At the HSE level, Nb3O7F (space group Cmm2) shows an atomic volume of 12.3 Å³/atom.
At the r²SCAN level, Ga4Zr3O12 (space group C2/m) shows a ΔH_f of -2.80 eV per atom.
According to r²SCAN, VRuIr6 (space group P4332) has a width of the photon-energy range with indefinite permittivity of 0.00 eV, a metric chroma (C*) of 1, a lightness L* of 88, an a* of 1, a CIELAB b* of -1 and a plasma energy (minimum over polarisation directions) of 4.27 eV.
According to r2SCAN+rVV10, the (11-1) surface of KBaCu2Sb2 (space group P21/c) has a workfunction of 3.55 eV.
At the r²SCAN level, Au3In2Ga (space group Cmcm) shows an atomic volume of 20.8 Å³/atom.
At the r²SCAN level, Sc2TiO5 (space group Cmc21) shows a largest squared coupling factor of the longitudinal thickness mode of 0.0 %, a largest d_33 over all crystal orientations of 0.8 pC/N, a maximum longitudinal piezoelectric stress coefficient of 0.13 C/m², a highest e31,f of a substrate-clamped film of 0.22 C/m², a piezoelectric voltage coefficient g_33 along the direction of its maximum of 5.5 mV m/N and a largest ratio of the squared effective piezoelectric coefficient e31,f to the absolute permittivity of 0.3 GPa.
According to HSE, CuPd3O4 (space group Pmna) (temperature: 300) has a four-phonon scattering rate normalized to the total rate for heat-carrying phonons at 300 K (BTE at the HSE06 level) of 6.4 %, a phonon mean free path at which the normalized cumulative κ_L reaches 0.5 (BTE with HSE06, T = 300 K) of 215.2 nm and a relative increase in HSE06 κ_ph at T = 300 K with all elements monoisotopic of 10.1 %.
According to r²SCAN, silver metasilicate (space group P21/c) has a phonon thermal conductivity κ_ph in the direction where it is highest, from the Boltzmann equation with r2SCAN at 300 K of 1.27 W m⁻¹ K⁻¹.
At the r2SCAN+U level, WMoO4 (space group I41md) (temperature: 300) shows a relative weight of four-phonon processes in the scattering of heat-conducting phonons at 300 K (r2SCAN+U Boltzmann transport) of 2.5 %, a r2SCAN+U BTE phonon MFP at 50% thermal conductivity accumulation at 300 K of 139.8 nm and an increase in κ_L for isotopically pure versus natural material at 300 K in r2SCAN+U of 2.4 %.
According to r²SCAN, Pb2Pd3O9 (space group I23) has a magnetization M of 0.00 μB per atom.
At the HSE level, CaRu2H6 (space group Pnma) shows a ΔH_f of -0.40 eV per atom.
According to r2SCAN+rVV10, a (001) slab of CsPdH3 (space group Immm) has a γ_surf of 0.16 J m-2.
At the HSE level, RhPS (space group P213) shows a computed min. direct gap of 2.49 eV and a computed band gap with SOC of 2.23 eV.
At the r²SCAN level, Ni3MnO7 (space group P-1) shows a modulus of rigidity (G) of 99 GPa and a Young's modulus E of 256 GPa.
At the HSE06+D3 level, RaGeAs2 (space group C2/c) shows a ΔH_f of -0.67 eV per atom.
According to r²SCAN, a (001) slab of CaCo4 (space group I4/mmm) has a γ_surf of 1.52 J m-2.
At the r²SCAN level, Si19As6H6F4 (space group P3) shows a ρ of 2.54 g/cm³, a formation energy with respect to competing phases of 42 meV per atom and an atomization energy per atom of 4.01 eV per atom.
At the Boltzmann equation in r2SCAN level, VCr2MnAl (space group R3m) (temperature: 300) (remark: without scattering by spins) shows a κ_l,avg at T = 300 K (r²SCAN) of 43.6 W m⁻¹ K⁻¹, a lattice thermal conductivity along the least conductive direction at 300 K (BTE, r2SCAN) of 41.20 W m⁻¹ K⁻¹ and a highest-to-lowest directional ratio of lattice thermal conductivity κ_l at 300 K obtained by solving the BTE with r2SCAN force constants of 1.09.
According to optB86b-vdW, YGeTe4 (space group P4/nmm) has a ΔH_f of -0.66 eV per atom.
According to r2SCAN+rVV10, Na2In3ZrTe6 (space group R-3m) has a bulk modulus of 40 GPa.
According to r2SCAN+U, Ba2TaMoO6 (space group Fm-3m) has a ρ of 7.71 g/cm³ and a formation energy with respect to competing phases of -72 meV per atom.
According to r²SCAN, BeGeN2 (space group Pna21) has a ΔH_f of -0.76 eV per atom.
According to isotropic Eliashberg theory in r2SCAN, BaNi2P2 (space group I4/mmm) (spin-orbit: if heavy) has a superconducting T_c within the isotropic approximation to Eliashberg theory of 3.4 K. Measurements on it find a superconducting temperature of 4 K (122 type, approximate).
At the HSE level, aluminum telluride (space group P31) shows a computed electronic band gap of 2.13 eV. In experiments on Al2Te3 (phase not stated), the band gap is 2.5 eV.